{"compound": "Zn2Al3", "space_group": "Immm", "system": "(010) surface, 7.1 Å film", "method": "PBE+D3", "surface energy γ [J/m2]": 1.22}
{"compound": "rhombohedral InGaO₃(0001)", "space_group": "R3̄", "system": "4.7 Å thick film", "method": "SevenNet-l3i5+D3(BJ) (machine-learned potential)", "surface energy γ [J/m2]": 1.41}
{"compound": "orthorhombic Li₂SbNbO₆(0 1 0)", "space_group": "Amm2", "system": "6.6 Å thick film", "method": "DFT-PBEsol", "surface energy γ [J/m2]": 0.09}
{"compound": "AlN(101̄0)", "system": "5.4 Å thick film", "method": "PET-OMAD-S (machine-learned potential)", "surface energy γ [J/m2]": 2.12}
{"compound": "HfZr3O8", "space_group": "Immm", "system": "(001) surface, 10.4 Å film", "method": "AM05", "remark": "doubtful: it includes the strain energy of another functional's geometry", "surface energy γ [J/m2]": 1.08}
{"compound": "4H-ZnS(112̄0)", "system": "3.8 Å thick film", "method": "DFT-PBEsol", "surface energy γ [J/m2]": 0.42}
{"compound": "orthorhombic Ti₂Pd₃(0 0 1)", "space_group": "Cmcm", "system": "6.9 Å thick film", "method": "DFT-PBE", "surface energy γ [J/m2]": 1.49}
{"compound": "monoclinic GeSi₂N₄(0 1 0)", "space_group": "P2₁/m", "system": "4.4 Å thick film", "method": "PET-OMAD-S (machine-learned potential)", "surface energy γ [J/m2]": 2.66}
{"compound": "SrCaPCl", "space_group": "P4/mmm", "system": "(110) surface, 15.2 Å film", "method": "DFT-PBE", "remark": "doubtful: it includes the strain energy of another functional's geometry", "surface energy γ [J/m2]": 0.28}
{"compound": "B2 CoFe(1 1 0)", "system": "5.9 Å thick film", "method": "PET-OMat-S (machine-learned potential)", "surface energy γ [J/m2]": 2.35}
{"compound": "rhombohedral ordered Cd₀.₅Zn₀.₅Se₀.₅Te₀.₅(112̄0)", "space_group": "R3m", "system": "6.6 Å thick film", "method": "WC", "surface energy γ [J/m2]": 0.41}
{"compound": "monoclinic YNbO₄(0 0 1)", "space_group": "P2/c", "system": "10.6 Å thick film", "method": "DFT-PBE", "surface energy γ [J/m2]": 0.82}